Simulation summary

1. WN (P6₃mc): HSE06 density of states within about 0.4 eV of the Fermi level 0.275 states/eV per atom
2. Mg2LaNbO6 (R3): optB86b-vdW hole mass (harmonic mean over directions) 1.705 m_e
3. PdPt₃Te₄ (C2/m): PET-MAD-S 1.6 (machine-learned potential) (remark: without LO-TO splitting) highest zone-center phonon 159 cm-1
4. zinc-blende CdTe (F-43m): MS2 calculated smallest direct gap 1.020 eV [lab value: band gap 1.43 eV (zincblende, 298 K)]
5. Cs2HgPbCl6 (Fm-3m): PBEsol bulk modulus 30 GPa
6. V₆RuMo (P4/mmm): PET-OMAD-S (machine-learned potential) bulk modulus 206 GPa
7. Rb₂K₃AgO₂Te (Pmm2), biaxial ε∥ = +3%, (100) plane: r2SCAN+D4 lowest optical phonon at the zone centre (negative if imaginary) 47.42 cm⁻¹, mean electronic relative permittivity 3.191, long-wavelength refractive index (mean over directions) 1.786
8. Sn₂Pb₂S₂TeSe (Pm), uniaxial [100] strain of +1.2%: LDA energy relative to the unstrained cell 0.311 meV/atom, uniaxial stress, positive in tension 0.342 GPa